| formula | space group | system | functional | remark | result |
|---|---|---|---|---|---|
| Ru2Ir3Co2 | C2/m | (100) surface, 13.0 Å film | r2SCAN+rVV10 | - | surface energy σ 2.94 J m-2 |
| In3AsSSe2 | Pmn21 | Si substituting for As (SiAs), 1 out of 4 | SCAN+rVV10 | doubtful: it includes the strain energy of another functional's geometry | ΔE_sub 1.54 eV |
| RuCoGaSi | F-43m | - | r2SCAN+rVV10 | - | density of states within about 0.4 eV of the Fermi energy 0.436 states/eV per atom |
| WRh8 | I4/mmm | - | GAM | doubtful: it includes the strain energy of another functional's geometry | E_form -0.10 eV per atom |
| InAl4As4Sb | Cm | - | MACE-MPA-0+D3(BJ) (machine-learned potential) | - | volume per atom 24.8 Å³ per atom |
| HgZn2S2Se | R3m | - | r2SCAN+D3(BJ) | - | m_h* (harmonic average over directions) 0.267 m0 |
| MnRh2Al | Fm-3m | Ni substituting for Mn (NiMn), 1 out of 8 | PET-OMat-S (machine-learned potential) | - | ΔE_sub 0.88 eV |
| Pb4CdS5 | Immm | neutral Pb interstitial, 30-atom cell, from the pure elements | DFT (PBEsol) | - | formation energy 2.16 eV |
| Al7P4As3 | R3 | - | PET-MAD-S 1.6 (machine-learned potential) | - | bulk modulus K 74 GPa |
| SnPbSeTe | I-4m2 | - | r2SCAN meta-GGA | - | density ρ 7.103 g/cm3; mean NN distance 3.052 angstrom; lattice constant a 6.303 angstrom; unit cell dimension c 12.53 angstrom; Pb–neighbour distance averaged over the 6 closest atoms 3.147 angstrom; Sn–neighbour distance averaged over the 6 closest atoms 3.147 angstrom |
| ScNbPd6 | P4/mmm | Ni substituting for Pd (NiPd) (next to 4 Nb and 8 Pd), 1 out of 24 | DFT (PBEsol) | - | ΔE_sub 0.34 eV |
| Pt4Cu5Al | P-1 | Li substituting for Cu (LiCu) (next to 2 Al, 6 Cu and 4 Pt), 1 out of 15 | DFT (PBEsol) | - | density of states within about 0.4 eV of the Fermi energy 0.397 states/eV per atom |
| IrAg2Zn8(010) | Immm | 10.1 Å thick film | DFT-LDA | doubtful | density of states within about 0.2 eV of the Fermi energy 0.310 states/eV per atom |
| NbPdSi(110) | Pnma | 9.7 Å thick film | PET-OMAD-S (machine-learned potential) | - | surface energy σ 2.37 J m-2 |
| Mg3Cd3SSe5 | Cm | - | HLE17 | - | m_h* (harmonic average over directions) 0.612 m0 |
| LiGaO2 | I-42d | (110) surface, 6.3 Å film | r2SCAN+D3(BJ)-ATM | - | surface energy σ 1.56 J m-2 |